Calculated properties

Q: What does linear response in r2SCAN give for cubic VW3 (space group #225)?
A: The electron-phonon coupling λ in r2SCAN is 0.18.

Task: estimate the PBEsol, quasi-harmonic to first order result for ScAuGe (space group P63mc).
Answer: mean linear thermal expansion at 300 K by PBEsol 12.3 10⁻⁶/K, mean linear thermal expansion from 300 to 1000 K by PBEsol 12.7 10⁻⁶/K, mean Grüneisen parameter at 300 K by PBEsol 1.86 and thermal pressure coefficient at 300 K by PBEsol 4.03 MPa/K

Q: What does r2SCAN+U give for rhombohedral Ca3MgMnO6 (space group #167)?
A: The largest atomic moment is 2.58 μB, the magnetisation is 0.00 T and the lead of parallel spins over the best other order is -6 meV per magnetic atom.

Q: What does r2SCAN give for the (001) surface of Ho3AlC3 (space group Pnma)?
A: The surface energy is 1.24 J/m².

Q: What does r2SCAN give for the (101) surface of Co2GeP (space group Pmn21) (no spin)?
A: The surface energy is 1.74 J/m².

Q: What does r2SCAN+U+rVV10 give for triclinic Cu7V6O19 (space group #2)?
A: The magnetic moment is 0.00 μB per atom.

Task: estimate the r2SCAN result for β-brass (CuZn).
Answer: magnetic moment 0.00 μB per atom

Task: estimate the r2SCAN+U result for triclinic SnVO(PO4) (space group #2).
Answer: formation energy -2.30 eV per atom

Task: estimate the r2SCAN result for rhombohedral Fe15GaGe4 (space group #166).
Answer: density 8.32 g/cm³, energy above competing phases 65 meV/atom, cohesive energy 4.44 eV/atom and states at Fermi level 0.77 per eV per atom

Q: What does r2SCAN give for cubic C (space group #227)?
A: The shear modulus is 548.4 GPa and the Young's modulus is 1171 GPa.
As measured, it has a shear modulus of 530.6 GPa (diamond, 300 K) and a Young's modulus of 1143 GPa (diamond).

Task: estimate the G0W0 with the Bethe-Salpeter equation (from r2SCAN) result for orthorhombic BeAl2SiN4 (space group #31).
Answer: theoretical optical gap by G0W0 and the Bethe-Salpeter equation 6.83 eV, energy of the lowest direct exciton by G0W0 and the Bethe-Salpeter equation 6.87 eV and theoretical binding energy of the exciton that the optical gap counts 0.42 eV

Task: estimate the derived from the RPA on the volume (on r2SCAN's orbitals) result for hexagonal Th2TcAl3 (space group #194).
Answer: mass of Th per volume by the RPA 6.13 g/cm³

Task: estimate the r2SCAN result for Bi6NbO12 (space group R-3).
Answer: volume 15.3 Å³ per atom

Q: What does HSE06 give for gamma-Na2BeF4 (space group #62)?
A: The theoretical least direct gap is 9.23 eV.

Task: estimate the HSE06 result for Rb2SnO2 (space group P212121).
Answer: theoretical least direct gap 3.02 eV

Task: estimate the G0W0@HSE06 result for monoclinic Ba3Cr2O8 (space group #5).
Answer: least direct gap within one spin by G0W0 from HSE06 2.79 eV, splitting of the conduction edge between the spins by G0W0 from HSE06 0.59 eV, band gap by G0W0 from HSE06 2.79 eV and splitting of the valence edge between the spins by G0W0 from HSE06 2.32 eV